First-principles data

r2SCAN meta-GGA predicts that Sr$_4$PdO$_6$ in R$\bar{3}$c has a bulk over shear modulus of 1.85, a longitudinal sound speed of 5.61 km/s, a transverse sound speed of 3.15 km/s, a mean sound speed of 3.50 km/s, a Debye temperature of 425 K and a minimum lattice thermal conductivity of 1.1 W/(m K).